Computed values

Within PET-OMat-S (machine-learned potential), monoclinic WMo3 in #11 is found to have a min. optical phonon freq. at Γ (imag. as negative) of -101.7 1/cm.
monoclinic Pd2SeS3 in #4 was studied in rVV10, where its min. optical phonon freq. at Γ (imag. as negative) equals 30.66 1/cm.
Within DFT-PBEsol, Ti2Zr2O in P4/mmm is found to have a min. optical phonon freq. at Γ (imag. as negative) of 122.8 1/cm.
hexagonal Mn2Ni3Ge in #194 was studied in DFT-PBEsol, where its min. optical phonon freq. at Γ (imag. as negative) equals 59.85 1/cm.
Within HSE06+D3, hexagonal krypton in #194 (+2% uniaxial strain along [1-100], other dimensions held) is found to have a min. optical phonon freq. at Γ (imag. as negative) of 16.60 1/cm.
Within SevenNet-0+D3(BJ) (machine-learned potential), monoclinic C4H2N2O4 in #14 (at 1.5 GPa) is found to have a min. optical phonon freq. at Γ (imag. as negative) of 88.93 1/cm.
Within PET-OMat-S (machine-learned potential), hexagonal YRu2Li3 in #191 is found to have a min. optical phonon freq. at Γ (imag. as negative) of 55.65 1/cm.
Within SevenNet-0 (machine-learned potential), cubic ReNi7 in #225 is found to have a min. optical phonon freq. at Γ (imag. as negative) of 96.21 1/cm.
Within DFT (r2SCAN), monoclinic Ni8Sn3 in #12 is found to have a min. optical phonon freq. at Γ (imag. as negative) of 72.08 1/cm.
tetragonal Na2GaH5 in #123 was studied in N12, where its min. optical phonon freq. at Γ (imag. as negative) equals -387.1 1/cm.
Within DFT-PBEsol, tetragonal Ag4SnSb in #99 is found to have a min. optical phonon freq. at Γ (imag. as negative) of 48.01 1/cm.
Within DFT-PBEsol, KFeAlH6 in P312 is found to have a min. optical phonon freq. at Γ (imag. as negative) of 83.24 1/cm.
Within DFT-PBEsol, Na2Al2As3 in P21/c (+2.4% biaxial strain in the (010) plane, other dimensions held) is found to have a min. optical phonon freq. at Γ (imag. as negative) of 29.84 1/cm.
Within SevenNet-l3i5 (machine-learned potential), monoclinic Pb4Zn2S3Se3 in #12 is found to have a min. optical phonon freq. at Γ (imag. as negative) of -42.26 1/cm.
tetragonal Mn4NiIr3 in #139 was studied in MACE-MPA-0 (machine-learned potential), where its min. optical phonon freq. at Γ (imag. as negative) equals 96.99 1/cm.
Within PET-OMat-S (machine-learned potential), rhombohedral CaMn3SiGe3O12 in #148 (remark: not the ground state) is found to have a min. optical phonon freq. at Γ (imag. as negative) of -54.60 1/cm.
Within EAM (force field), rhombohedral Fe3Co4 in #146 is found to have a min. optical phonon freq. at Γ (imag. as negative) of 149.8 1/cm.
monoclinic TiTaO4 in #13 was studied in SevenNet-l3i5 (machine-learned potential), where its min. optical phonon freq. at Γ (imag. as negative) equals -78.84 1/cm.
Within hybrid DFT (HSE06), rhombohedral NaCrTe2 in #166 is found to have a min. optical phonon freq. at Γ (imag. as negative) of -66.72 1/cm.
Within SevenNet-l3i5 (machine-learned potential), monoclinic Ir3Si4 in #12 is found to have a min. optical phonon freq. at Γ (imag. as negative) of 62.30 1/cm.
Within PET-OMat-S (machine-learned potential), trigonal Fe5Ge in #164 is found to have a min. optical phonon freq. at Γ (imag. as negative) of 146.1 1/cm.
Within DFT-PBEsol, tetragonal CeRuBiO in #129 is found to have a min. optical phonon freq. at Γ (imag. as negative) of 55.24 1/cm.
tetragonal NiPtCo6 in #129 was studied in EAM (force field), where its min. optical phonon freq. at Γ (imag. as negative) equals 64.65 1/cm.
EuLiTeF in P4/nmm was studied in SevenNet-l3i5 (machine-learned potential), where its min. optical phonon freq. at Γ (imag. as negative) equals 50.00 1/cm.